Computed values

When a defect pair of a nitrogen-for-oxygen substitution and an oxygen-site vacancy in MgO (charge +1, atom: Mg with 4 O at 1.98 to 2.13 Å and 1 N at 2.03 Å, 2.0 Å from the defect) is calculated with PBEsol ΔSCF on r²SCAN geometries (remark: such values missed their lab check, which had only other elements; the frozen core may make Mg's shifts 10 to 20% too large), the Mg 2p core-electron binding energy shift (ΔCEBE) relative to the pristine lattice is -0.01 eV.